Computed values

1. Al9 P1 (space group Cmcm, orthorhombic): r2SCAN E_form -0.1 eV/atom
2. Mg3 N5 P1 Si1 (space group P6_3mc, hexagonal): r2SCAN+rVV10 E_form -1.0 eV/atom
3. B6 Ga2 La1 Nb3 (space group C2/m, monoclinic), no spin: r2SCAN E_form -0.5 eV/atom
4. In1 Mg3 N3 (space group P6_3/mmc, hexagonal): r2SCAN E_form -0.5 eV/atom
5. Cu2 Ge1 O5 (space group P-1, triclinic): r2SCAN E_form -1.0 eV/atom
6. SrSn2Se5 (space group Pna21): r2SCAN E_form -0.9 eV/atom
7. O7 Ru2 Zr1 (space group P2_1, monoclinic): r2SCAN+rVV10 E_form -1.8 eV/atom
8. Hf2 Te5 (space group P-3m1, trigonal): r2SCAN E_form -0.8 eV/atom